- amorphous InGaZnO₄ cooled from the melt at 3 K/ps, O atom (bonded to 2 In, 1 Ga and 1 Zn; 3.62 Å from the defect) at interstitial H (charge +1; as a hydroxyl; nearest metals Zn at 2.5 Å, In at 2.6 Å, Ga at 2.9 Å, Zn at 2.9 Å and Zn at 3.1 Å): LAK on r²SCAN geometries (remark: such values missed their lab check; a learned potential made the glass; includes a lasting rearrangement of the glass) NQCC C_Q for ¹⁷O 2.37 MHz